DFT results

* La2MgP2 [No. 127]: r²SCAN plasma frequency ω_p 1.64 eV, rms Fermi velocity ⟨v_F²⟩^(1/2) 4.73 ×10⁵ m/s, product of electrical resistivity ρ and carrier mean free path λ 89.4 ×10⁻¹⁶ Ω m², smallest intraband plasma frequency 1.62 eV, maximum plasma frequency 1.68 eV, ρ × λ (best axis) 83.2 ×10⁻¹⁶ Ω m²
* hafnium tetrafluoride [No. 14]: r²SCAN B/G 2.37, longitudinal sound velocity v_L 4.91 km/s, shear sound velocity 2.55 km/s, v_m 2.86 km/s, Debye characteristic temperature 374 K, amorphous limit of the lattice thermal conductivity 1.1 W/mK
* RuIn3 [No. 136]: r²SCAN mean Bader effective charge Q_B of Ru -0.86 e, mean Bader effective charge Q_B of In 0.29 e
* GdFeB4 [No. 55]: r²SCAN nearest-neighbour B–B distance 1.70 Å, distance between the nearest iron and boron atoms 2.25 Å, distance between the nearest gadolinium and boron atoms 2.61 Å
* Y3IrSn2 [No. 62]: r²SCAN mean Bader effective charge Q_B of Y 1.62 e, mean Bader effective charge Q_B of Ir -2.02 e, mean Bader effective charge Q_B of Sn -1.42 e
* KNaS2O7 [No. 2]: r²SCAN m_h at 8° to [100] 14 m₀, hole effective mass at 19° from [01−1] 18 m₀, hole effective mass at 19° from [011] 41 m₀
* Sr3GaHO4 [No. 140]: r2SCAN shifted to the HSE06 gap optical absorption edge at 1 μm⁻¹ (direct transitions only) 6.11 eV, calculated energy difference ΔE (absorption onset minus band gap) 0.37 eV, optical absorption edge at 10 μm⁻¹ (direct transitions only) 6.21 eV, α at 589 nm (direct transitions only) 0.00 per μm, theoretical maximum power conversion efficiency of a 0.5 μm thick solar cell from direct absorption 0.0 %
* Tl2PbInBr6 [R3]: HSE06 largest absolute integrated magnetization in any In atomic sphere 0.28 μ_B
* Au4Zn3 [No. 166]: r²SCAN CIELAB lightness 91, a* 5, CIELAB yellow-blue coordinate b* 7, C* (CIELAB color) 8
* NdSmO2Cl2 [No. 99]: r2SCAN shifted to the HSE06 gap n(E ⊥ c) at 589 nm 2.03, refractive index for 589 nm light polarised parallel to the c-axis 1.99
* Sc5Si2Te [No. 140]: r²SCAN V/N 21 Å^3/atom
* Fe6GaAl [Cmmm]: r²SCAN mean Bader effective charge Q_B of Fe -0.22 e, mean Bader effective charge Q_B of Ga -0.09 e, mean Bader effective charge Q_B of Al 1.39 e
* Cs2AgBr7 [No. 139]: r2SCAN+rVV10 energy above the hull (EAH) 60 meV atom⁻¹, energy of cohesion 2.45 eV atom⁻¹, D_calc 4.51 g cm⁻³
* Hf2NiPdCu2In2 [P-4m2]: r²SCAN CIELAB lightness 71, a* 5, CIELAB yellow-blue coordinate b* 5, C* (CIELAB color) 7
* Cs3Gd2Cl9 [No. 167]: r2SCAN+rVV10 distance between the nearest gadolinium and chlorine atoms 2.58 Å, distance between the nearest cesium and chlorine atoms 3.62 Å
* BBr3 [P63/m]: r2SCAN+rVV10 average QTAIM atomic volume of B 5.1 Å³, average QTAIM atomic volume of Br 37.8 Å³